{"formula": "the gas-phase ion-pair formation e⁻ + GeHCl2 → GeHCl⁺ + Cl⁻ + e⁻", "xc": "CCSD(T)//ωB97X-D3(BJ)", "remark": "not checked against measurements", "reaction threshold energy from thermochemistry at 0 K [eV]": 8.43}
{"formula": "free-standing (11-20) film of 8 cation layers cut from hexagonal (P-3m1) La2O3", "case": "3.9 x 3.9 x 6.1 Å reference cell for hkl, uncovered surfaces", "xc": "LDA on r2SCAN+rVV10 geometries", "remark": "not checked against measurements", "surface energy per unit area (mean of both faces) [J/m^2]": 1.22, "energy relative to the bulk hexagonal (P-3m1) phase [meV per cation]": 393.6, "absolute vacuum-level difference between the two surfaces [eV]": 0.01}
{"formula": "layered hexagonal phase of Al₀.₈₃Sc₀.₁₇N with an indium cation fraction of 4.17%, constrained to stay flat", "case": "cell and ions relaxed to zero stress, single Al₃₈Sc₈In₂N₄₈ SQS cell", "xc": "HSE06 on r2SCAN+rVV10 geometries", "remark": "not checked against measurements", "VBO vs. wurtzite phase, anion-site alignment [eV]": 1.25, "CBM relative to wurtzite CBM (aligned at the anions) [eV]": -0.11}
{"formula": "isolated system of one neutral scandium atom and one neutral niobium atom", "case": "lowest potential curve found, separated-atom asymptote set to zero", "xc": "scalar-relativistic MP2", "remark": "not checked against measurements", "interaction potential at an internuclear distance of 0.9 Å [eV]": 185.3, "interaction potential at an internuclear distance of 1 Å [eV]": 115.8, "interaction potential at an internuclear distance of 1.1 Å [eV]": 72.22, "interaction potential at an internuclear distance of 1.2 Å [eV]": 44.47, "interaction potential at an internuclear distance of 1.3 Å [eV]": 26.39, "interaction potential at an internuclear distance of 1.8 Å [eV]": -1.136}
{"formula": "gaseous WOBr3", "xc": "ωB97M-V//PBE0-D3(BJ)", "ground-state spin degeneracy, 2S+1": 2}
{"formula": "AlCl₃ on fluorinated m-ZrO₂(001) (7.5 bridging F/nm²)", "case": "molecular adsorption, coverage 0.93 nm⁻²", "xc": "r2SCAN+rVV10", "min. d(Cl–Zr), adsorbate Cl to surface Zr [Å]": 2.78, "min. d(Al–O), adsorbate Al to surface O [Å]": 1.77, "largest change in Al–Cl bond distance upon adsorption [Å]": 0.152}
{"formula": "OH/NH-terminated β-Si₃N₄(0001) (6.0 and 6.0 nm⁻², respectively)", "case": "ordered monolayer of the silanetriol C6H8O3Si (O-H* + R-Si(OH)3 → O-Si(OH)2R* + H2O, R = phenyl), surface density 4 molecules per nm², 2 in each cell", "xc": "BEEF-vdW on rev-vdW-DF2 geometries", "remark": "this kind of calculation missed its lab check; such changes were mostly too negative; the silanes aren't cross-linked", "work function shift relative to the uncoated surface, from the vacuum potential step in the absence of band bending [eV]": -2.49}
{"formula": "GaAs (gallium monoarsenide)", "case": "Be_{Ga}, q = -1, point group T_d", "xc": "DFT-r2SCAN", "average Be–As bond length (4 bonds of the defect Be, 64-site supercell, single k-point) [Å]": 2.297, "total spin magnetic moment [μB]": 0}
{"formula": "layered hexagonal (held flat) GaN with La on 16.7% of the cation sites", "case": "clamped to the wurtzite phase's (0001) plane at -2% biaxial strain, one quasi-random Ga40La8N48 cell", "xc": "DFT-r2SCAN", "remark": "not checked against measurements", "energy referenced to the wurtzite film [meV per formula unit]": 433.7}
{"formula": "splitting of chemisorbed AlBrCl₃ into adsorbed AlBrCl₂ and a chlorine adatom on Al-terminated Al₃Ta(110)", "xc": "harmonic transition-state theory on optB88-vdW//rev-vdW-DF2", "remark": "the same calculation in rev-vdW-DF2 missed its lab check on barriers", "200 °C forward rate constant, log10(k/s⁻¹)": 12.1, "300 °C forward rate constant, log10(k/s⁻¹)": 12.2, "400 °C forward rate constant, log10(k/s⁻¹)": 12.2, "log10 of the reverse reaction rate per site in s⁻¹ at unit coverages and 300 °C": 9.9}
{"formula": "a-InGaZnO₄ cooled at a rate of 270 × 10¹² K/s", "case": "O atom (of a hydroxyl; neighbours Zn at 2.01 Å (which has 4 O), Zn at 2.06 Å (4 O), In at 2.34 Å (6 O); H at 0.968 Å; 0.97 Å from the defect) at interstitial H (charge -1; as a hydroxyl; nearest metals Zn at 2.6 Å, Zn at 2.7 Å, Zn at 2.8 Å, In at 2.9 Å and In at 3.3 Å)", "xc": "LAK ΔSCF on r2SCAN geometries", "remark": "a learned potential made the glass; metals trap two of the electrons, and in HSE06 such forms are almost never as stable as charge +1; includes a lasting rearrangement of the glass; without the cell's charged background, about 0.2 eV higher per unit of positive charge", "O 1s chemical shift in binding energy, referenced to the average of all O sites in the defect-free film [eV]": 1.57}
{"formula": "Sr-substituted polar orthorhombic ZrO₂ with Sr on 3.12% of cation sites and 1.56% of the O sites vacant to compensate it", "case": "film orientation (111), biaxial strain +2%, one Zr₃₁SrO₆₃ SQS, switching path: uniform, polar ↔ spacer layer swap", "xc": "DFT-r2SCAN", "remark": "the same calculation in r2SCAN+rVV10 missed its lab check; real films switch at far lower fields", "E_c (intrinsic, max. path slope, forward) [MV/cm]": 5.2, "intrinsic E_c from the steepest slope of the path (backward) [MV/cm]": 5.5}
{"formula": "clean W(110) surface", "case": "N atom (bonded to 4 W of the surface) of reacted NO (split into N (on W) and O (on W)), adsorption density 0.88 nm⁻²", "xc": "PBEsol ΔSCF on r2SCAN+rVV10 geometries", "remark": "not checked against measurements; other products may be lower", "XPS chemical shift of N 1s vs. N bonded to 3 H in NH₃(g) (adsorbate-free surface work function added) [eV]": -3.65}
{"formula": "gas-phase dissociation Ru(allyl)Cl(CO)3⁺ → RuCl(CO)3⁺ + allyl", "xc": "ωB97M-V//ωB97X-D3(BJ)", "remark": "not checked against measurements", "dissociation energy at 0 K [eV]": 2.19}
{"formula": "tellurantimony (diantimony tritelluride)", "case": "Ga_{Sb}", "xc": "r2SCAN+rVV10 with HSE06 band edges", "remark": "an unsure finite-size correction; a charge may not be stable; this method missed its lab check on levels", "E_ZPL (electron capture, initial charge -1) [eV]": 0.24, "reorganization energy for electron capture by the q = -1 defect [eV]": 0.11}
{"formula": "hexafluoroacetylacetone (enol) adsorbed on bare Ru(0001)", "case": "coverage 0.99 per nm², intact", "xc": "rev-vdW-DF2", "min. d(C–Ru), adsorbate C to surface Ru [Å]": 2.13}
{"formula": "(101)-oriented alpha-cristobalite SiO₂ with 4.9 Q3 Si-OH surface sites per nm²", "case": "band of the symmetric Si-O stretch of O bonded to two Si (mixed with the motion of the slab's own bonds; skeletal bend at Si bonded to C and three O; one mode per cell) at the reacting site after the step O-H* + SiPh(OMe)3 → O-SiPh(OMe)2* + MeOH, 1.6 nm² supercell", "xc": "rev-vdW-DF2", "remark": "the product may have lower forms", "bond length averaged over the stretching bonds [Å]": 1.626}
{"formula": "the gas-phase ion-pair formation e⁻ + Hacac → CH3C(O)CHC(CH2)OH⁺ (rearranged) + H⁻ + e⁻", "case": "parent molecule: acetylacetone (enol)", "xc": "CCSD(T)//ωB97X-D3(BJ)", "remark": "not checked against measurements", "reaction threshold energy from thermochemistry at 0 K [eV]": 11.71}
{"formula": "HfO₂ (Pca2₁) doped with Ce at 37.5% of the cation sublattice", "case": "fully relaxed (zero stress), one Hf₂₀Ce₁₂O₆₄ SQS realization, single ferroelectric domain, Voigt axes 1 ∥ long lattice vector and 3 ∥ P counted from fluorite", "xc": "r2SCAN+rVV10", "remark": "not checked against measurements; the polar phase is strongly distorted", "piezoelectric strain constant d31 [pm/V]": 12.0, "piezoelectric strain constant d32 [pm/V]": 2.3, "piezoelectric strain constant d15 [pm/V]": 2.9, "piezoelectric strain constant d24 [pm/V]": 11.9}
{"formula": "gas-phase reaction Cr(CO)5(NH3) → Cr(CO)4(NH3) + CO", "xc": "a collision-limit estimate on PBE0-D3(BJ)", "remark": "not checked against measurements", "log10 k_∞ (s⁻¹), upper bound, 200 °C": 1.3, "log10 k_∞ (s⁻¹), upper bound, 300 °C": 4.4, "log10 k_∞ (s⁻¹), upper bound, 400 °C": 6.5}
{"formula": "Hf₀.₅Zr₀.₅O₂ (Pca2₁) doped with Ti at 9.38% of the cation sublattice", "case": "fully relaxed (zero stress), one Zr₁₅Hf₁₄Ti₃O₆₄ SQS realization, single ferroelectric domain, Voigt axes 1 ∥ long lattice vector and 3 ∥ P counted from fluorite", "xc": "DFT-HSE06", "remark": "not checked against measurements", "C11 [GPa]": 272, "C22 [GPa]": 395, "C33 [GPa]": 389, "C23 [GPa]": 123, "C13 [GPa]": 68, "C12 [GPa]": 104}
{"formula": "the gas-phase dissociative ionization e⁻ + ZrF2(NMe2) → ZrF(NMe2) + F⁺ + 2 e⁻", "xc": "r2SCAN-D4//ωB97X-D3(BJ)", "remark": "not checked against measurements; a ground state's spin is unsure", "reaction threshold energy from thermochemistry at 0 K [eV]": 24.51}
{"formula": "aqueous conversion of [WO2Cl(OH)2(H2O)]⁻ (distorted octahedral, singlet) to [WO3Cl]⁻ (tetrahedral, singlet)", "case": "reaction balanced with liquid water", "xc": "PBE0-D3(BJ)/SMD//B3LYP-D4 with no outer waters", "remark": "not checked against measurements", "standard ΔG at 25 °C [kJ mol⁻¹]": -0.4}
{"formula": "TiN(111), with a full layer of O in the places of the next N, and H on one O in three, carrying the product of O-H* + MoCl5 → O-MoCl4* + HCl", "case": "reaction MoCl4* + H2 → MoHCl3* + HCl, 0.93 nm² surface unit cell", "xc": "r2SCAN+rVV10", "remark": "not checked against measurements; the precursor's own reaction is doubtful", "energy of the separated products relative to the separated reactants [eV]": 1.15}
{"formula": "4H-carborundum", "case": "Fe_{C}, 4H host, Fe shifted off the k-type C site on relaxation, q = +2 with 2 unpaired e⁻, scattering by free electrons and holes ignored, orientation-averaged", "xc": "r2SCAN + T-matrix and Boltzmann transport", "remark": "this method missed its lab check on dopants that give free carriers; the defect's scattering is probably a little low; leaves out scattering by the defect's spin or reorientation; may not be converged in the phonon mesh", "defect concentration at which κ_latt(300 K) is 10% below its defect-free value [cm^-3]": 1.8e+18, "defect concentration at which κ_latt(300 K) is 50% below its defect-free value [cm^-3]": 3.9e+19}
{"formula": "formation of cyclo[C(C)CHCHCHCH]* and CH* from cyclo[C(CCH)CHCHCHCH]* on the Mo(110) facet", "xc": "rev-vdW-DF2", "remark": "this method missed its lab check", "activation energy (E_a) relative to the adsorbed reactant state [eV]": 1.11}
{"formula": "diamond (carbon)", "case": "Pb_{C}, chemical potentials referenced to the elemental phases", "xc": "rev-vdW-DF2 with HSE06 band edges", "remark": "not converged with the cell's size; not checked against measurements", "formation energy for E_F in the middle of the band gap [eV]": 17.18, "equilibrium charge state for a mid-gap Fermi level [e]": 0.00}
{"formula": "Ca-doped wurtzite ZnO with Ca on 41.7% of cation sites", "case": "zero external stress, random alloy modelled by one Zn₂₈Ca₂₀O₄₈ SQS, no domain walls", "xc": "DFT-r2SCAN", "remark": "the same calculation in r2SCAN+rVV10 missed its lab check", "d33,f (clamped film, along c) [pm/V]": 24.78}
{"formula": "bare C54-phase TiSi₂(001)", "case": "reaction [C4H9O3P]H* + MoCl5 → [C4H9O3P]MoCl4* + HCl at a full inhibitor layer of butylphosphonic acid (bound by BuPO3H2 → PC4H10O3* + H*; 3.8 per nm²), 1.57 nm² surface unit cell", "xc": "r2SCAN+rVV10", "remark": "not checked against measurements; the separated products may be too high; the slab has a lower form", "energy of the separated products relative to the separated reactants [eV]": -0.20}
{"formula": "bare Si(100), with buckled dimers (p(2×2))", "case": "surface Si atom (bonded to 3 Si, and to C of the adsorbate; 0.3 Å below the adsorbate-free surface's top heavy atom; one of 2 alike) beside intact adsorbed C2H4, coverage 0.85 per nm²", "xc": "r2SCAN ΔSCF on r2SCAN+rVV10 geometries", "BE(Si 2p3/2) relative to E_vac of the surface prior to adsorption (single-line experimental calibration) [eV]": 104.02, "Si 2p3/2 chemical shift referenced to the substrate's own Si 2p3/2 line [eV]": -0.22, "initial-state contribution to the substrate-referenced silicon 2p3/2 binding-energy shift [eV]": -0.37, "core-hole screening contribution to the Si 2p3/2 BE shift relative to the substrate signal [eV]": 0.15}
{"formula": "cubic SiC (3C, F-43m) with 3.7% of the carbon atoms replaced by germanium (1.8×10²¹ cm⁻³)", "case": "periodic neutral impurities, r2SCAN lattice of the undoped host, spin-orbit coupling neglected", "xc": "HSE06 on r2SCAN geometries", "remark": "not checked against measurements", "Ω_cell × rms electron–dopant matrix element M_kk′ for k and k′ 0.96 Å⁻¹ apart at 0.89 eV from the band edge [eV Å³]": 55}
{"formula": "ordered In₀.₇₅Al₀.₂₅As", "sg": "P4̄3m, no. 215", "case": "Taᵢ, ordered alloy", "xc": "DD-RSH-CAM", "remark": "a lower state may be missing; spin-orbit coupling matters here, and is left out; less sure for a partly filled d or f shell; a charge may not be stable; an unsure finite-size correction; this method missed its lab check", "(4+/5+) charge transition level above the VBM [eV]": 0.05, "(4+/5+) charge transition level below the CBM [eV]": 1.11}